Calculated properties

transition-state theory on r2SCAN+rVV10 run on bare W(110), reaction MoF6 → MoF5* + F* at a full inhibitor layer of butanethiol (bound by BuSH → C4H9S* + ½ H2; 6.1 per nm²), less one molecule per cell,, 1.48 nm² cell, gas at 10 Pa (remark: not checked against measurements; an unconfirmed saddle; the inhibitors move aside, over an unknown barrier; the reference layer relaxed to a lower form; with estimated vibrations) finished: Arrhenius activation energy of the surface reaction starting from the adsorbed state at 400 °C = 0.33 eV, lg(A/s⁻¹) for the forward reaction of the adsorbed reactant, T = 400 °C = 13.2, log10 k_fwd (k_fwd in s⁻¹, adsorbed reactant) at 400 °C = 10.8, lg(k_rev/s⁻¹), T = 400 °C = 6.3, log10 of the forward turnover frequency in s⁻¹ at 400 °C, neglecting the reverse reaction = 4.1
transition-state theory on rev-vdW-DF2//r2SCAN+rVV10 run on clean Cu(111), reaction Ir(MeCp)(chd) → Ir(chd)* + MeCp* (Ir(MeCp)(chd) = (1,3-cyclohexadiene)(methylcyclopentadienyl)iridium), 0.88 nm² supercell, gas pressure 10 Pa (remark: this method missed its lab check on sticking probabilities) finished: Arrhenius activation energy of the surface reaction starting from the adsorbed state at 250 °C = 0.87 eV, log10 k_fwd (k_fwd in s⁻¹, adsorbed reactant) at 250 °C = 4.3, lg(k_rev/s⁻¹), T = 250 °C = 0.8, log10 of the forward turnover frequency in s⁻¹ at 250 °C, neglecting the reverse reaction = -3.3